According to r2SCAN+rVV10, monoclinic K₂U₂ZrSe₆ (C2/m) has an average volume of potassium atoms by Bader partitioning of 22.0 Å3, an average volume of uranium atoms by Bader partitioning of 22.0 Å3, an average volume of zirconium atoms by Bader partitioning of 14.3 Å3 and an average volume of selenium atoms by Bader partitioning of 37.9 Å3.
According to r²SCAN, tetragonal Sr₂Ag₃AuGa₄ (P4̄m2) has an interband part of Im ε(ω) at a photon energy of 3 eV of 4.3 and an interband part of Im ε(ω) at a photon energy of 5 eV of 5.3.
According to r²SCAN, monoclinic PdAsO₄ (C2/c) has a per-atom electron population of the occupied Pd(4d) states of 8.1, an occupied Pd 4d band center relative to the valence band maximum of -2.46 eV, a per-atom electron population of the occupied As(4s) states of 0.6, an occupied As 4s band center relative to the valence band maximum of -9.15 eV, a per-atom electron population of the occupied As(4p) states of 1.2 and an occupied As 4p band center relative to the valence band maximum of -5.28 eV.
At the r2SCAN+U level, triclinic TlW(PO₄)₂ (P1̄) shows a cell volume per atom of 14.8 Å³/atom.
At the r²SCAN level, rhombohedral PaMnH₆ (R3̄m) shows a shear modulus G of 70.5 GPa, a Young modulus of 179 GPa, a Poisson ratio of 0.27, a density ρ of 8.65 g/cm3, a modulus of hydrostatic compression of 123 GPa and an elastic anisotropy (universal index) of 1.4.
According to r²SCAN, trigonal LaPtCrO₆ (P3̄1c) has a cohesive energy including spin-orbit coupling of 5.29 eV atom⁻¹.
According to r²SCAN, tetragonal GaGe₂Si (I4̄2d) has a reflectivity for light of wavelength 450 nm of 30 %, a reflectivity for light of wavelength 550 nm of 19 %, a reflectivity for light of wavelength 633 nm of 22 % and a reflectivity for light of wavelength 650 nm of 27 %.
At the r2SCAN+rVV10 level, hexagonal hafnium(III) bromide (HfBr₃) (P6₃/mcm) shows a calculated energy gap of 0.00 eV.
According to r²SCAN, orthorhombic lithium orthoplumbate (Li₄PbO₄) (Cmcm) has a per-atom electron population of the occupied Pb(6s) states of 0.9, an occupied Pb 6s band center relative to the valence band maximum of -6.27 eV, a per-atom electron population of the occupied Pb(6p) states of 1.0, an occupied Pb 6p band center relative to the valence band maximum of -2.53 eV, a per-atom electron population of the occupied O(2p) states of 5.2 and an occupied O 2p band center relative to the valence band maximum of -1.26 eV.
According to r²SCAN, FeCoIr4 (Cmc21) has an average Fe Bader charge of 0.72 e, an average Co Bader charge of 0.35 e and an average Ir Bader charge of -0.27 e.
At the r²SCAN level, tetragonal Zr₄MnPd₃ (P4/mmm) shows a NN Zr–Mn separation of 2.89 Å and a NN Zr–Pd separation of 2.89 Å.
At the r2SCAN+rVV10 level, monoclinic K₃NaNp₂Te₆ (C2/m) shows a density of states effective mass for electrons of 15 m₀, a CB effective density of states at room temperature of 1.5e+21 cm^-3, a ΔE to next CB (same spin) of 0.04 eV, a hole mass of 11 m₀, a valence-band density-of-states effective mass of 7.7 m₀ and a hole effective density of states (Nv) at room temperature of 5.3e+20 cm^-3.